When a Sn atom (in a molecule with no bond to the surface; bonded to 4 N) of intact adsorbed Sn(NMe2)4 on α-cristobalite SiO2(101) surface with 2.4 OSi(CH3)3 and 2.4 OH groups per nm² (coverage 0.61 per nm²) is calculated with r2SCAN+rVV10 (remark: one of several forms of this termination; at best metastable, as a reacted form is lower), the shortest bond length Sn-N is 2.03 Å, the longest bond length Sn-N is 2.08 Å and the height above the adsorbate-free surface's top heavy atom is 0.7 Å.

We ran r2SCAN on HSE06 geometries on the (H_i–N_B) defect complex in h-boron nitride (at the measured lattice, charge 0, spin 1/2, about Cs symmetry, nucleus: N with 1 H at 1.00 Å and 2 B at 1.42 Å, 2.41 Å from the atom with the most spin) and found that its net spin on the atom (in its Voronoi cell) is 0.024 electrons.